DFT results

With HSE06@PBE, we obtain for a two-dimensional crystal of Hf$_{2}$Sn$_{2}$TeS$_{3}$Se$_{4}$ (remark: doubtful) an ionization potential of 6.28 eV. Calculations on Ba$_{3}$B$_{2}$As$_{4}$ (P2$_{1}$2$_{1}$2$_{1}$, #19) with r²SCAN yield a hole mass (harmonic mean over directions) of 1.682 m_e. With GGA-PBE, we obtain for Al3P2As (I-4m2) an elastic constant C13 of 56.95 GPa, an elastic constant C33 of 117.6 GPa, an elastic constant C44 of 57.14 GPa, a Poisson's ratio (Hill average) of 0.259, a Vickers hardness (empirical estimate) of 6.726 GPa and a longitudinal speed of sound in a polycrystal of 7.019 km/s. With GGA-PBEsol, we obtain for the zirconium tungsten silicide ZrW$_{3}$Si$_{4}$ (Pmm2, #25) (uniaxial [010] strain of +0.5%) a density of states within about 0.2 eV of the Fermi level of 0.436 states/eV per atom, an energy relative to the unstrained cell of 0.187 meV/atom and a uniaxial stress, positive in tension of 0.681 GPa. With rev-vdW-DF2, we obtain for NiPSe$_{3}$ (nickel phosphorus triselenide) (R3, #146) (-0.75% (0001) biaxial strain) a volume of 20.7 Å³ per atom. With PET-OMat-S (machine-learned potential), we obtain for the hafnium tungsten molybdenum nitride Hf$_{2}$WMoN$_{4}$ (P4mm, #99) a shear modulus (Hill average) of 123.4 GPa, a Young's modulus (Hill average) of 324.0 GPa, an elastic constant C11 of 481.4 GPa, an elastic constant C12 of 275.0 GPa, an elastic constant C13 of 164.0 GPa and an elastic constant C33 of 448.8 GPa. With GGA-PBEsol, we obtain for 2H-SiC (P63mc) (+1% biaxial strain in the (11-20) plane) a lowest optical phonon at the zone centre (negative if imaginary) of 251.8 cm⁻¹. Calculations on MnPbCl6 (R3) (on the lattice of MnGeCl6) with rev-vdW-DF2 yield a largest spin moment on one atom of 2.767 μB. Calculations on a sheet of CuMgAsBr with PBEsol+SOC yield a density of states within about 0.2 eV of the Fermi level of 0.232 states/eV per atom. With r2SCAN+rVV10, we obtain for Ge2SSe (Pm) (+3% biaxial strain in the (001) plane) an energy relative to the unstrained cell of 11.12 meV/atom and a mean in-plane stress, positive in tension of 2.421 GPa. Calculations on CdMgHg2STe3 (Amm2) with GGA-PBE yield a density of 5.937 g/cm³, a mean distance to the nearest neighbour of 2.705 Å, a lattice constant a of 9.160 Å, a lattice constant b of 9.098 Å and a lattice constant c of 12.79 Å. Calculations on GaBNP (P3m1, #156) (at a pressure of 1 GPa) with rev-vdW-DF2 yield a density of states within about 0.2 eV of the Fermi level of 0.151 states/eV per atom and a mean Fermi velocity of 12.01 10⁵ m/s. With vdW-DF-C09, we obtain for 2H-tungsten ditelluride a mean electron effective mass of 0.41 electron masses. Calculations on TiSe (titanium monoselenide) (P6$_{3}$/mmc, #194) (-2.4% (0001) biaxial strain) with r2SCAN+rVV10 yield a density of states within about 0.2 eV of the Fermi level of 0.478 states/eV per atom, an energy relative to the unstrained cell of 11.93 meV/atom and a mean in-plane stress, positive in tension of -4.939 GPa. Calculations on ZrWMo2Si4 (Pmm2) with GGA-PBE yield a volume of 15.7 Å³ per atom. Calculations on cubic germanium monosulfide (Fm$\bar{3}$m, #225) with GGA-PBE yield a bulk modulus of 65 GPa. Measurements on GeS (alpha-SnS type, Pnma) find a bulk modulus of 40.7 GPa. With PBE0@PBE, we obtain for cubic KCdF3 (Pm-3m) (at 3 GPa) a calculated smallest direct gap of 8.107 eV. With LDA, we obtain for AlIn3N4 (Cm) (-2.25% biaxial strain in the (010) plane) a mean electron effective mass of 0.10 electron masses. Calculations on GePb5 (I-4m2) (at 1 GPa) with MS2 yield a density of states within about 0.2 eV of the Fermi level of 0.259 states/eV per atom. With r2SCAN+rVV10, we obtain for the titanium niobium germanide TiNbGe$_{4}$ (F222, #22) a density of states within about 0.2 eV of the Fermi level of 0.340 states/eV per atom. With r²SCAN, we obtain for HfSi$_{4}$CGe$_{4}$ (R3m, #160) (at a pressure of 5 GPa) a lattice constant a of 3.488 Å, a lattice constant c of 51.89 Å, a density of 5.408 g/cm³, a mean distance to the nearest neighbour of 2.231 Å, a shortest distance from Hf to its first shell of neighbours of 2.671 Å and a longest distance from Hf to its first shell of neighbours of 2.806 Å. With GGA-PBE, we obtain for high-temperature clinoenstatite (magnesium metasilicate) (C2/c, #15) (+0.5% (010) biaxial strain) a mean electron effective mass of 0.41 electron masses. Calculations on CaTe (calcium telluride) (P6$_{3}$/mmc, #194) with GGA-PBEsol yield a static dielectric constant of 8.4. With SevenNet-0 (machine-learned potential), we obtain for HfCo4Al8 (I4/mmm) a volume of 13.8 Å³ per atom. With GGA-PBE, we obtain for the Co-Pt-Al compound CoPtAl$_{2}$ (P4/mmm, #123) (+2% (001) biaxial strain) a density of states within about 0.2 eV of the Fermi level of 0.351 states/eV per atom, a mean Fermi velocity of 6.430 10⁵ m/s, a spin polarisation near the Fermi level of 30.45 %, a largest spin moment on one atom of 0.764 μB, an energy relative to the unstrained cell of 6.459 meV/atom and a mean in-plane stress, positive in tension of 4.128 GPa. Calculations on NaTl-type lithium aluminide with GGA-PBEsol yield a density of states within about 0.2 eV of the Fermi level of 0.189 states/eV per atom and a mean Fermi velocity of 5.450 10⁵ m/s. Calculations on rock-salt tin monophosphide (Fm$\bar{3}$m, #225) (uniaxial [001] strain of -1.5%) with MACE-MPA-0 (machine-learned potential) yield a volume of 21.1 Å³ per atom. With GGA-PBEsol, we obtain for WGeSiO$_{6}$ (P2, #3) (remark: doubtful: it includes the strain energy of another functional's geometry) a formation energy of -1.85 eV per atom. Calculations on Cd2GeSiO6 (R3) with LDA yield a mean electron effective mass of 0.23 electron masses. With optB88-vdW, we obtain for Hf$_{2}$SeTe$_{3}$ (P3m1, #156) (lattice parameters set to Mo$_{2}$SeTe$_{3}$ values) a density of states within about 0.2 eV of the Fermi level of 0.785 states/eV per atom. With r²SCAN, we obtain for Sn$_{6}$PAs$_{3}$ (R$\bar{3}$m, #166) (at a pressure of 1 GPa) (remark: doubtful) a density of states within about 0.2 eV of the Fermi level of 0.266 states/eV per atom. With WC, we obtain for the strontium hafnium tin oxide Sr$_{3}$HfSnO$_{7}$ (I4mm, #107) (remark: doubtful: it includes the strain energy of another functional's geometry) a formation energy of -2.94 eV per atom.